Computed values

We ran DFT (PBE) on GaB₂P₃ (Cmc2₁, no. 36) and found that its maximum first-shell B–neighbour separation r_max is 2.101 Å.
When CoPt₃GeSi₃ (Pm, no. 6) is calculated with PW91, the density of states within about 0.2 eV of the Fermi energy is 0.305 states/eV per atom.